Formula & System & Theory & Remark & Result \\
\hline
InGaZnO$_{4}$ in a low-density amorphous state at 5.24 g/cm³ & In atom (with a share of the trapped electrons; neighbours O at 2.07, 2.22, 2.50 and 2.51 Å; nearest metal Zn at 2.54 Å; 1.91 Å from the defect) at an O vacancy with one H 2.5 Å away (charge -1; as H on metal; the missing O was bonded to 1 In and 2 Zn; the metals nearest to the vacant site are Zn at 1.2 Å, In at 1.9 Å, Zn at 2.8 Å, Ga at 3.1 Å and Ga at 3.4 Å) & LAK ΔSCF on r2SCAN geometries & not checked against measurements; a learned potential made the glass; metals trap two of the electrons, and in HSE06 such forms are almost never as stable as charge +1; without the cell's charged background, about 0.2 eV higher per unit of positive charge & In 3d core-level binding energy shift relative to the In average in the defect-free film -0.33 eV \\
amorphous HfO2 on amorphous In2O3 & In atom (bonded to 4 O at 2.04 to 2.12 Å and 1 F at 2.21 Å; bonded to the added F; 0.7 Å into the amorphous HfO2 from the interface) at an O vacancy with added F (charge +1; 2.3 Å into the amorphous HfO2 from the interface) in a stack & PBEsol ΔSCF on HSE06 geometries & atoms' shifts narrowly missed their lab check; one small model of the interface; includes this model's interface dipole & In 3d XPS peak shift toward higher binding energy from the average position inside the amorphous In$_{2}$O$_{3}$ before the defect is introduced 0.39 eV; initial-state part of ΔE$_{B}$(In 3d) w.r.t. the mean E$_{B}$ of interior sites in amorphous In$_{2}$O$_{3}$ with the defect absent 0.32 eV; In 3d CLS, screening part (ref. mean line inside defect-free a-In$_{2}$O$_{3}$) 0.07 eV \\
a-In-Zn-O (cation ratio In:Zn = 5:1) & In atom (with a share of the trapped electrons; neighbours O at 2.13, 2.22, 2.25 and 2.27 Å; nearest metal In at 3.02 Å; 1.81 Å from the defect) at an O vacancy (charge 0; the missing O was bonded to 3 In; nearest metals In at 1.8 Å, In at 1.9 Å, In at 2.2 Å, Zn at 3.4 Å and Zn at 3.5 Å) & HSE06 ΔSCF on r2SCAN geometries & not checked against measurements; a learned potential made the glass; it may ionize in a larger cell; includes a lasting rearrangement of the glass & In 3d core-level binding energy shift relative to the In average in the defect-free film -0.46 eV \\
a-In-Zn-O (cation ratio In:Zn = 2:1) & In atom (neighbours O at 2.05, 2.18, 2.19, 2.24 and 2.56 Å; H at 1.79 Å; nearest metal Zn at 3.02 Å; 1.79 Å from the defect) at an O vacancy holding two H (charge 0; as two H on metals; the missing O was bonded to 4 In; nearest metals In at 1.9 Å, In at 2.1 Å, In at 2.4 Å, In at 2.6 Å and In at 3.4 Å) & r2SCAN ΔSCF & not checked against measurements; a learned potential made the glass & In 3d core-level binding energy shift relative to the In average in the defect-free film -0.08 eV \\
a-In-Ga-O (cation ratio In:Ga = 2:1) & In atom (with a share of the trapped electrons; neighbours O at 2.05, 2.13, 2.14 and 2.35 Å; nearest metal Ga at 3.27 Å; 1.92 Å from the defect) at an O vacancy (charge 0; the missing O was bonded to 2 In and 1 Ga; nearest metals In at 1.9 Å, In at 2.1 Å, Ga at 2.2 Å, In at 3.6 Å and In at 3.6 Å) & HSE06 ΔSCF on r2SCAN geometries & not checked against measurements; a learned potential made the glass; it may ionize in a larger cell & In 3d core-level binding energy shift relative to the In average in the defect-free film -0.94 eV \\
amorphous In-Ga-Zn oxide (In:Ga:Zn = 3:2:1) & In atom (neighbours O at 2.08, 2.10, 2.26, 2.30 and 2.61 Å; H at 1.83 Å; nearest metal In at 3.44 Å; 1.83 Å from the defect) at interstitial H (charge -1; as H on metal; nearest metals In at 1.8 Å, In at 1.9 Å, Zn at 3.0 Å, In at 3.2 Å and Ga at 3.2 Å) & r2SCAN ΔSCF & not checked against measurements; a learned potential made the glass; usually not the lowest form at this charge; includes a lasting rearrangement of the glass; without the cell's charged background, about 0.2 eV higher per unit of positive charge & In 3d core-level binding energy shift relative to the In average in the defect-free film 0.11 eV \\
a-In–Ga–Zn–O with cation ratio In:Ga:Zn = 1:4:1 & In atom (with a share of the trapped electrons; neighbours O at 2.14, 2.19, 2.25 and 2.58 Å; H at 2.10 Å; nearest metal Ga at 2.63 Å; 1.72 Å from the defect) at an O vacancy holding one H (charge -1; as H on metal; the missing O was bonded to 1 In and 2 Ga; nearest metals In at 1.7 Å, Ga at 1.9 Å, Ga at 1.9 Å, Ga at 3.2 Å and Ga at 3.6 Å) & LAK ΔSCF on r2SCAN geometries & not checked against measurements; a learned potential made the glass; metals trap two of the electrons, and in HSE06 such forms are almost never as stable as charge +1; without the cell's charged background, about 0.2 eV higher per unit of positive charge & In 3d core-level binding energy shift relative to the In average in the defect-free film -0.33 eV \\
Al2O3 on In-terminated InP(001) & In atom (bonded to 2 O at 2.09 to 2.25 Å and 2 P at 2.52 to 2.60 Å; 0.0 Å from the defect's centre; 0.6 Å into the InP from the interface) at an In dangling bond (backed by two P and one O) (charge +1; 0.6 Å into the InP from the interface) in a stack & r2SCAN ΔSCF on HSE06 geometries & atoms' shifts narrowly missed their lab check; one small model of the interface; the defect has rebonded away from its first site & In 3d BE shift (reference: mean line position inside defect-free InP) 0.64 eV \\
a-In–Ga–Zn–O with cation ratio In:Ga:Zn = 4:1:1 & In atom (neighbours O at 2.07, 2.11, 2.22, 2.22, 2.26 and 2.30 Å; nearest metal Ga at 3.06 Å; 2.69 Å from the defect) at interstitial H (charge +1; as a hydroxyl; nearest metals In at 2.4 Å, In at 2.6 Å, In at 2.7 Å, Ga at 2.8 Å and Ga at 2.8 Å) & r2SCAN ΔSCF & not checked against measurements; a learned potential made the glass; includes a lasting rearrangement of the glass; without the cell's charged background, about 0.2 eV higher per unit of positive charge & In 3d core-level binding energy shift relative to the In average in the defect-free film 0.23 eV \\
amorphous In-Ga-Zn oxide (In:Ga:Zn = 2:1:1) & In atom (with a share of the trapped electrons; neighbours O at 2.12, 2.12, 2.22 and 2.51 Å; nearest metal In at 2.89 Å; 4.39 Å from the defect) at interstitial H (charge -1; as a hydroxyl; nearest metals Zn at 2.6 Å, In at 2.7 Å, In at 3.0 Å, In at 3.1 Å and In at 3.1 Å) & r2SCAN ΔSCF & not checked against measurements; a learned potential made the glass; metals trap two of the electrons, and in HSE06 such forms are almost never as stable as charge +1; includes a lasting rearrangement of the glass; without the cell's charged background, about 0.2 eV higher per unit of positive charge & In 3d core-level binding energy shift relative to the In average in the defect-free film -0.48 eV \\
a-In-Ga-O (cation ratio In:Ga = 1:1) & In atom (neighbours O at 2.12, 2.13, 2.15, 2.29, 2.29 and 2.31 Å; nearest metal Ga at 2.96 Å), pristine structure from quench run 8 & r2SCAN ΔSCF & not checked against measurements; a learned potential made the glass & In 3d core-level binding energy shift relative to the In average in the defect-free film 0.11 eV \\